{"formula": "GaN", "case": "substitutional Sc impurity at the Ga site complexed with a Ga-site vacancy (Sc_Ga–V_Ga), charge -1, spin 1, about Cs symmetry, nucleus: Ga with 4 N at 1.92 to 1.96 Å, 1.92 Å from the atom with the most spin, mean of 2 alike", "xc": "r²SCAN on HSE06 geometries", "remark": "the isotropic part lacks core polarization; in a test radical the isotropic part was over 25% off the all-electron value", "⁶⁹Ga isotropic hyperfine coupling [MHz]": -51.7, "axial hyperfine coupling constant b of ⁶⁹Ga (with A∥ = a + 2b) [MHz]": 0.48}
{"formula": "wet chemical oxidation of the Cd-S bond in CdS (cluster model Cd(OH)(H₂O)₂-SH) by aqueous Br₂", "case": "microsolvated by 3 additional H2O, c(etchant) = 1 mol/L, oxidation in multiple steps", "xc": "PBE0-D3(BJ)/SMD//B3LYP-D4", "remark": "this method missed its lab check; the change with temperature is unreliable; the metal has fewer neighbors than in many solids, so may react far more easily than its film; the metal may hold too few waters; ωB97M-V's barriers on metals are below measured ones", "log10(k_Eyring/s⁻¹) per bond at 80 °C with 1 mol/L etchant": 5.7}
{"formula": "amorphous In-Ga-Zn oxide (In:Ga:Zn = 2:3:1)", "case": "Ga atom (bonded to 4 O; 3.80 Å from the defect) at an O vacancy with one H 3.9 Å away (charge -1; as H on metal; the missing O was bonded to 1 In, 2 Ga and 1 Zn; the metals nearest to the vacant site are Zn at 1.5 Å, Ga at 1.8 Å, Ga at 2.1 Å, Zn at 2.6 Å and In at 3.6 Å)", "xc": "r2SCAN", "remark": "such values missed their lab check; a learned potential made the glass; metals trap two of the electrons, and in HSE06 such forms are almost never as stable as charge +1", "⁷¹Ga C_Q [MHz]": 17.1, "quadrupolar asymmetry": 0.82}
{"formula": "the reaction Al(CH3)3* → Al(CH3)2* + CH3* on Al-terminated Al3Ti(110) precovered with 17.9 Ti per nm²", "case": "1.4 nm² cell", "xc": "harmonic transition-state theory on optB88-vdW//rev-vdW-DF2", "remark": "the same calculation in rev-vdW-DF2 missed its lab check on clean surfaces' barriers; the surface itself rearranges; the program warned about an electronic state; an adsorbed state may be short-lived; it may split as it lands; no saddle was found on the path", "log10 of the forward rate constant in s⁻¹ at 200 °C": 11.9, "log10 of the forward rate constant in s⁻¹ at 300 °C": 12.1, "log10 of the forward rate constant in s⁻¹ at 400 °C": 12.3}
{"formula": "W_Al substitutional defect at the Σ7 (321)[1̄11] symmetric tilt GB in NiAl (CsCl type)", "case": "replacing Al at the most compressed boundary site, coverage of one solute atom per 0.92 nm²", "xc": "r2SCAN", "remark": "not checked against measurements", "E_seg relative to a substitutional site in bulk NiAl (negative if bound) [eV]": 0.16}
{"formula": "hydroxyl-covered monoclinic ZrO₂(1̄11) with a bridging OH density of 4.5 × 10¹⁴ cm⁻²", "case": "Cl atom (in Cl3Ti; bonded to Ti) of the adsorbed product of the step O-H* + TiCl4 → O-TiCl3* + HCl, adsorption density 0.75 nm⁻²", "xc": "PBEsol ΔSCF on r²SCAN+rVV10 geometries", "remark": "its lab check passed, but had no case like this; the product may have lower forms", "Cl 2p3/2 binding energy (referenced to the vacuum level of the adsorbate-free surface, calibrated to one measured line) [eV]": 202.80}
{"formula": "luzonite Ga₃AlAs₄", "case": "substitutional Au impurity at the Ga site (Au_Ga), atomically ordered alloy", "xc": "r²SCAN with HSE06 band edges", "E_ZPL (hole capture, initial charge -2) [eV]": 0.86, "reorganisation energy λ for hole capture by a centre of charge -2 [eV]": 0.15, "average vibrational quantum for hole capture by a center of charge -2 [meV]": 21, "lower bound on the Huang–Rhys factor S for hole capture in charge state -2": 7.2, "classical NMP hole-capture barrier (initial charge state -2) [eV]": 0.83, "emission linewidth at 300 K for hole capture by the -2 charge state [eV]": 0.21}
{"formula": "aqueous-phase scission of the Si-C linkage by HF₂⁻ in the Si(OH)₃-CH₃ cluster representing an organosilicate low-κ dielectric", "case": "6 additional explicit water molecules, 1 M etchant, associative pathway, not the lowest path found", "xc": "ωB97M-V/SMD//B3LYP-D4", "remark": "this method missed its lab check", "Gibbs free energy barrier at 25 °C (largest rise from the reactants or any preceding minimum) [kJ/mol]": 152.9}
{"formula": "Be-doped GaAlAs₂ (P-4m2, 3.12% of Al sites substituted, 3.4×10²⁰ cm⁻³)", "case": "ordered alloy, neutral dopants in a periodic supercell, undoped r2SCAN lattice parameters, without SOC", "xc": "TASK on r²SCAN geometries", "remark": "the same calculation in HSE06 missed its lab check", "conductivity effective mass along c for the undoped host with rigid bands at the same hole concentration [m₀]": 0.460, "m*_opt ⊥ c (rigid-band model of the undoped host at the same hole density) [m₀]": 0.466}
{"formula": "RuO(cymene) adsorbed on Ru(10-15) precovered with 8.9 O per nm²", "case": "1.69 nm² cell, cymene: p-cymene", "xc": "r²SCAN+rVV10//rev-vdW-DF2", "remark": "the same calculation in rev-vdW-DF2 missed its lab check on clean surfaces; the layer rearranges into a higher form than its reference, and a lower one may exist; the layer has a lower arrangement that the search missed; the search may have missed a lower arrangement of the layer", "formation energy w.r.t. Ru(s) + CH₄(g) + H₂O(g) + H₂(g) [eV]": 7.98}
{"formula": "amorphous indium gallium zinc oxide with an atomic ratio of In:Ga:Zn = 5:1:3", "case": "Ga atom (neighbours O at 1.82, 1.85, 1.85 and 2.00 Å; nearest metal Zn at 2.83 Å; 1.77 Å from the defect) at an O vacancy (charge +2; the missing O was bonded to 1 In, 1 Ga and 1 Zn; nearest metals Ga at 1.8 Å, Zn at 2.1 Å, In at 2.4 Å, Zn at 3.3 Å and In at 3.4 Å)", "xc": "r2SCAN", "remark": "not checked against measurements; a learned potential made the glass; without the cell's charged background, about 0.2 eV higher per unit of positive charge; with the core hole its sign may differ", "initial-state Ga 1s core-level binding energy shift relative to the Ga average in the defect-free film [eV]": 0.42, "initial-state gallium 1s core-electron binding energy minus that of the same atom without the defect [eV]": 0.84}
{"formula": "2×1-reconstructed Si₀.₅Ge₀.₅(100) with one H on each dimer atom, modified by adding O at 3.3 per nm²", "case": "recoil ejection of SiO from the surface, outward-normal kick to the whole SiO group incl. shared ligands, 3 Si-Ge and 1 O-Si bonds to the surface, Si 3.54 Å below the highest atom, 1.22 nm² cell, 0 K", "xc": "HSE06 on r²SCAN geometries", "remark": "not checked against measurements", "unrelaxed removal energy of neutral SiO (all atoms fixed) [eV]": 7.90}